Computed values

## wurtzite GaN in #186, manganese-lithium pair (Mn_Ga–Li_Ga), charge 0, spin 1, about Cs symmetry, nucleus: Ga with 4 N at 1.92 to 2.00 Å, 3.18 Å from the atom with the most spin, mean of 2 alike
DD-PBE0 on HSE06 geometries results
nuclear quadrupole coupling constant (NQCC) of gallium-69: 25.5 MHz
net spin within the atom's Voronoi cell: 0.011 electrons

## monoclinic Ga2O3, lithium-chlorine pair (Li_Ga–Cl_O), charge +1, spin 1, on the Ga site with 4 O at a mean 1.84 Å and the O site with 3 Ga at a mean 1.91 Å, about Cs symmetry, nucleus: Ga with 4 O at 1.81 to 1.86 Å, 3.26 Å from the atom with the most spin
HSE06 results
nuclear quadrupole coupling constant (NQCC) of gallium-69: -23.3 MHz
η: 0.36
net spin within the atom's Voronoi cell: -0.004 electrons
net s-electron spin within the atom's projector augmented-wave sphere: -0.003 electrons
atomic p spin population ρ_p (PAW sphere): -0.004 electrons
d-orbital spin population in the atom's PAW sphere: 0.002 electrons